Computed values

surface reaction RhH(CO)4_ads → RhH(CO)3_ads + CO_ads on Rh(111) with a H precoverage of 9.9 × 10¹⁴ atoms/cm², supercell area of 1.01 nm² / harmonic transition-state theory on r2SCAN+rVV10//rev-vdW-DF2 (remark: the same calculation in rev-vdW-DF2 missed its lab check on clean surfaces' barriers; the slab's lower magnetic state isn't used; may be too fast, as any rise to the separated fragments isn't counted) / log10 of the reaction probability per collision from the gas (300 °C, if the layer doesn't block it): 0.0
dissociation of adsorbed CH3CH(CH3)OH into adsorbed CH3CH(CH2)OH and H on O-precovered Ru(0001) (9.8 O atoms per nm²), supercell area of 1.02 nm² / harmonic transition-state theory on r2SCAN+rVV10//rev-vdW-DF2 (remark: the same calculation in rev-vdW-DF2 missed its lab check on clean surfaces' barriers; the barrier may be too high, as the path starts above the reactants' lowest state; any barrier to entering the layer is left out; may be too fast, as any rise to the separated fragments isn't counted) / log10 of the reaction probability per collision from the gas (300 °C, if the layer doesn't block it): -0.3
SiH3N(CH3)2* → SiH2N(CH3)2* + H* on Si-terminated C54-TiSi2(111) with preadsorbed CH3CH(CH3)O at 4.4 nm⁻², supercell area of 1.36 nm² / harmonic transition-state theory on optB88-vdW//rev-vdW-DF2 (remark: the same calculation in rev-vdW-DF2 missed its lab check on clean surfaces' barriers; the layer has a lower arrangement that the search missed; the surface itself rearranges; counts from the reactant's rearranged layer; the top may be too high, as its layer is in a higher form than the reactant's; the search may have missed a lower arrangement of the layer; may be too fast, as any rise to the separated fragments isn't counted) / log10 of the reaction probability per collision from the gas (300 °C, if the layer doesn't block it): -16.5
reaction Ni(iPr-amd)2* → Ni(iPr-amd)* + iPr-amd* on Ni/Si-terminated NiSi(111) precovered with 3.9 CH3 per nm², 1.54 nm² cell, iPr-amd: N,N'-diisopropylacetamidinate / harmonic transition-state theory on r2SCAN+rVV10//rev-vdW-DF2 (remark: the same calculation in rev-vdW-DF2 missed its lab check on clean surfaces' barriers; the surface itself rearranges; the layer rearranges into a higher form than its reference, and a lower one may exist; a lower path may have been missed; any barrier to entering the layer is left out; may be too fast, as any rise to the separated fragments isn't counted) / log10 of the reaction probability per collision from the gas (300 °C, if the layer doesn't block it): -3.4
reaction AlH3(N(CH3)3)* → AlH3* + N(CH3)3* on Al/Sc-terminated Al3Sc(111) precovered with 5.2 I per nm², supercell area of 1.16 nm² / harmonic transition-state theory on rev-vdW-DF2 (remark: this method missed its lab check on clean surfaces' barriers; no saddle was found on the path; may be too fast, as any rise to the separated fragments isn't counted) / log10 of the reaction probability per collision from the gas (300 °C, if the layer doesn't block it): -2.9
the reaction Mo(N(CH3)2)4* → Mo(N(CH3)2)3* + N(CH3)2* on Mo(321) precovered with 10.8 O per nm², 1.67 nm² cell / harmonic transition-state theory on optB88-vdW//rev-vdW-DF2 (remark: the same calculation in rev-vdW-DF2 missed its lab check on clean surfaces' barriers; the barrier may be far too high, as the path may not begin at the reactant's lowest pose; the layer rearranges into a higher form than its reference, and a lower one may exist; may be too fast, as any rise to the separated fragments isn't counted) / log10 of the reaction probability per collision from the gas (300 °C, if the layer doesn't block it): 0.0
dissociation of adsorbed Si3H8 into adsorbed SiH3SiH2 and SiH3 on the Si-terminated (112) surface of tetragonal MoSi2 carrying 6.5 Br atoms per nm², supercell area of 1.24 nm² / harmonic transition-state theory on RPBE//rev-vdW-DF2 (remark: the layer has a lower arrangement that the search missed; the barrier may be too high, as the path starts above the reactants' lowest state; the surface itself rearranges; the layer rearranges into a higher form than its reference, and a lower one may exist) / log10 of the reaction probability per collision from the gas (300 °C, if the layer doesn't block it): -35.1
bond scission in Al(CH3)2Cl* to give Al(CH3)Cl* and CH3* on the RhAl(110) slab terminated by Al and Rh and precovered with rhodium at 15.8 atoms/nm², supercell area of 1.01 nm² / harmonic transition-state theory on RPBE//rev-vdW-DF2 (remark: no saddle, as the path falls straight to the products; may be too fast, as any rise to the separated fragments isn't counted) / log10 of the reaction probability per collision from the gas (300 °C): 0.0
H loss from SiHCl3* to give SiCl3* and H* on the Si-terminated (10-12) facet of NbSi2 already carrying 9.1 Cl adatoms per nm², supercell area of 1.53 nm² / harmonic transition-state theory on RPBE//rev-vdW-DF2 (remark: the layer has a lower arrangement that the search missed; the surface itself rearranges; counts from the reactant's rearranged layer; the top may be too high, as its layer is in a higher form than the reactant's; the search may have missed a lower arrangement of the layer; may include a further rebuilding of the surface; may be too fast, as any rise to the separated fragments isn't counted) / log10 of the reaction probability per collision from the gas (300 °C, if the layer doesn't block it): -30.7
dissociation of adsorbed Al(N(CH3)2)2(EtCp) into Al(N(CH3)2)(EtCp) and N(CH3)2, both adsorbed, on Al-terminated NiAl(100) / harmonic transition-state theory on rev-vdW-DF2 (remark: this method missed its lab check on barriers) / log10 of the reaction probability per collision from the gas (300 °C): 0.0
HCOOH(ads) → HCOO(ads) + H(ads) on acetylacetonate-covered Ir(111) (1.9 ligands/nm²), 1.61 nm² cell, acac: acetylacetonate / harmonic transition-state theory on RPBE//rev-vdW-DF2 (remark: any barrier to entering the layer is left out) / log10 of the reaction probability per collision from the gas (300 °C, if the layer doesn't block it): -5.2
Cl loss from NiCl2* to give NiCl* and Cl* on the Si-terminated (111) facet of NiSi2 already carrying 6.1 I adatoms per nm², supercell area of 1.15 nm² / harmonic transition-state theory on RPBE//rev-vdW-DF2 (remark: any barrier to entering the layer is left out; further bonds break past the saddle) / log10 of the reaction probability per collision from the gas (300 °C, if the layer doesn't block it): 0.0